Computed values

V5NiIr4 in P4/mmm, #123 was studied in r²SCAN, where its nearest neighbours (V–Ni) equals 2.56 Å and its nearest neighbours (V–Ir) equals 2.62 Å.